## HgAu2SiTe4 in I-42m
DFT (r2SCAN) results
crystal density: 7.596 g/cm3
average nearest-neighbour interatomic distance: 2.644 Å
a-axis length: 6.353 Å
unit-cell parameter c: 12.27 Å
average Au-site bond length (4 nearest neighbors): 2.724 Å

## HfScP2 in R-3m
DFT (r2SCAN) results
crystal density: 6.499 g/cm3
average nearest-neighbour interatomic distance: 2.627 Å
a-axis length: 3.715 Å
unit-cell parameter c: 18.31 Å
average Hf-site bond length (6 nearest neighbors): 2.623 Å